DFT results

Formula & Space group & System & Functional & Surface energy [J/m²] \\
\hline
ordered Ga$_{0.5}$Al$_{0.5}$N(11$\bar{2}$0) slab & P3m1, #156 & 4.8 Å film & PET-MAD-S 1.6 (machine-learned potential) & 2.25 \\